DFT (PBE) predicts that a 2D slab of HfS6Zr (remark: doubtful: it includes the strain energy of another functional's geometry) has a mixing energy relative to isostructural ZrS3 and HfS3 sheets of -0.065 meV per atom.
vdW-DF2 predicts that a 2D slab of Hf3S12Zr (remark: doubtful: it includes the strain energy of another functional's geometry) has a mixing energy relative to isostructural ZrS3 and HfS3 sheets of 0.145 meV per atom.
DFT (PBE) gives a 2D slab of HfS12Zr3 (remark: doubtful: it includes the strain energy of another functional's geometry) a mixing energy relative to isostructural ZrS3 and HfS3 sheets of 0.024 meV per atom.